DFT results

Within PET-OMat-S (machine-learned potential), VGeSi in I4mm is found to have a lowest optical phonon frequency at Γ (imaginary shown as negative) of 200.8 cm^-1.

Within GGA-PBE, CuPt-ordered InGaP2 in R3m (-0.75% biaxial strain in the (0001) plane) is found to have a lowest optical phonon frequency at Γ (imaginary shown as negative) of 64.11 cm^-1.

WMoSe2Te2 in P-6m2 (-0.75% biaxial strain in the (0001) plane) was studied in PBE+D3(BJ), where its lowest optical phonon frequency at Γ (imaginary shown as negative) equals 31.06 cm^-1.

Within GGA-PBE, InAlSb2 in P-4m2 (-0.75% biaxial strain in the (001) plane) is found to have a lowest optical phonon frequency at Γ (imaginary shown as negative) of 51.15 cm^-1.

rhombohedral graphite (carbon) was studied in vdW-DF-cx, where its lowest optical phonon frequency at Γ (imaginary shown as negative) equals 789.5 cm^-1.

Within GGA-PBEsol, SbAlN2 in Pmc2_1 is found to have a lowest optical phonon frequency at Γ (imaginary shown as negative) of 91.56 cm^-1.

anti-CdI2-type ditantalum carbide (+1.2% biaxial strain in the (0001) plane) was studied in PET-MAD-S 1.6 (machine-learned potential), where its lowest optical phonon frequency at Γ (imaginary shown as negative) equals 106.0 cm^-1.

Ni2InSb in Pmma was studied in PET-OMat-S (machine-learned potential), where its lowest optical phonon frequency at Γ (imaginary shown as negative) equals 61.04 cm^-1.

Within GGA-PBE, CsPbClI2 in Pmmm is found to have a lowest optical phonon frequency at Γ (imaginary shown as negative) of -36.81 cm^-1.

InGa6Sb7 in R3m was studied in PET-OMAD-S (machine-learned potential), where its lowest optical phonon frequency at Γ (imaginary shown as negative) equals 23.02 cm^-1.

Within GGA-PBEsol, Cd7Sn in P4/mmm is found to have a lowest optical phonon frequency at Γ (imaginary shown as negative) of 26.56 cm^-1.

Ga5P4As in R3m was studied in GGA-PBE, where its lowest optical phonon frequency at Γ (imaginary shown as negative) equals 52.87 cm^-1.